First-principles data

perovskite KTaO3, (111) film at 0% biaxial strain, space group Pm-3m, pseudocubic axes a ≤ b ≤ c, single domain at 0 K and fixed strain; DFT-PBEsol (remark: the same calculation in r2SCAN+rVV10 missed its lab check; the soft mode is very sensitive to the pseudopotentials); lowest eigenvalue of ε(0): 311; middle eigenvalue of the static dielectric tensor: 322; static dielectric constant ε_s (largest principal component): 322
rutile TiO2 with 1 Dy for Ti and 1 Ta for Ti in 16 formula units, lowest arrangement found, stress-free, space group Cm, the ideal rutile cell's axes a ≤ b, single domain at 0 K and fixed strain; DFT (LDA) (remark: the same calculation in r2SCAN+rVV10 missed its lab check; the rutile cell can't hold a distortion that may lower it; a very soft mode makes the permittivity uncertain along one axis; functionals disagree on how polar it is; the cell is polar, so this may be a frozen ferroelectric's response; undoped rutile TiO2 comes out much too soft); lowest eigenvalue of ε(0): 191; middle eigenvalue of the static dielectric tensor: 483; static dielectric constant ε_s (largest principal component): 1420
a (001) superlattice of perovskite SrTiO3 and CaTiO3, 3 and 1 cation planes in turn, stress-free, space group Pmc21, pseudocubic axes a ≤ b, single domain at 0 K and fixed strain; r2SCAN+rVV10 with PBEsol's Born charges and ε∞ (remark: this method missed its lab check; functionals disagree over twofold along one direction; the cell is polar, so this may be a frozen ferroelectric's response; omits the quantum motion that keeps real SrTiO3 non-polar); lowest eigenvalue of ε(0): 201; middle eigenvalue of the static dielectric tensor: 210; static dielectric constant ε_s (largest principal component): 424
perovskite-type SrTiO3 in which neodymium replaces 1 of the strontium atoms and aluminum replaces 1 of the titanium atoms in 8 formula units, one quasi-random cell, stress-free, space group P1, pseudocubic axes a ≤ b ≤ c, single domain at 0 K and fixed strain; DFT (LDA) (remark: the same calculation in r2SCAN+rVV10 missed its lab check; the cell is polar, so this may be a frozen ferroelectric's response; omits the quantum motion that keeps real SrTiO3 non-polar); lowest eigenvalue of ε(0): 116; middle eigenvalue of the static dielectric tensor: 149; static dielectric constant ε_s (largest principal component): 186
perovskite-type SrTiO3/SrZrO3 superlattice with (001) interfaces, 3 and 1 cation planes in turn, stress-free, space group Pc, pseudocubic axes a ≤ b, single domain at 0 K and fixed strain; DFT-PBEsol (remark: the same calculation in r2SCAN+rVV10 missed its lab check; the cell is polar, so this may be a frozen ferroelectric's response; omits the quantum motion that keeps real SrTiO3 non-polar); lowest eigenvalue of ε(0): 55.2; middle eigenvalue of the static dielectric tensor: 102; static dielectric constant ε_s (largest principal component): 118